Computed values

We ran PBEsol on rescaled r2SCAN geometries (VASP) on Si-site N substitution at the I3 (T2) fault lying in the (0001) plane of silicon (Si) (space group P6$_3$/mmc) (q = +1, with respect to the same defect in the bulk) (remark: not checked against measurements) and found that its site energy at 1.2 Å from the fault center (hexagonal stacking) is -0.029 eV, its relative energy of the site with local cubic stacking at a distance of 2.0 Å from the middle of the fault is -0.013 eV and its relative energy of the site with local cubic stacking at a distance of 4.3 Å from the middle of the fault is -0.016 eV.

When the bismuth impurity atom on the (111) facet of copper (Cu) (space group Fm$\bar{3}$m) (unreconstructed stepped (332) slab, type-B close-packed step edge with a triangular microfacet, terraces 11.7 Å across, 7.6 Å of step per Bi impurity, with Bi on an outermost-layer Cu site at the centre of the terrace taken as zero) is calculated with r2SCAN+rVV10 on rescaled PBEsol geometries (remark: not checked against measurements; sensitive to the k-mesh), the site energy E$_{site}$ of an impurity substituting for a host Cu atom in the step-edge row is -0.50 eV, the E$_{site}$ (solute replacing top-layer Cu at the step foot) is 1.65 eV, the site energy as a step-attached adatom (extra Cu atom referenced to the bulk) is -0.30 eV and the energy of the terrace adatom site, with the extra Cu atom at its bulk chemical potential is 0.33 eV.

We ran RPBE on rescaled r2SCAN geometries (VASP) on Mg replacing Ag at the coherent twin interface with (111) twin plane in silver (Ag) (space group Fm$\bar{3}$m) (vs. its position in the bulk host) (remark: not checked against measurements) and found that its site energy at 0.0 Å from the fault center (hexagonal stacking) is -0.009 eV and its relative energy of the site with local cubic stacking at a distance of 2.4 Å from the middle of the fault is -0.002 eV.

We ran RPBE on rescaled r2SCAN geometries (VASP) on the Au vacancy at the coherent twin boundary on (111) in Au (space group Fm-3m) (relative to its site in the bulk) (remark: not checked against measurements) and found that its site energy at 0.0 Å from the fault center (hexagonal stacking) is 0.029 eV and its relative energy of the site with local cubic stacking at a distance of 2.4 Å from the middle of the fault is 0.014 eV.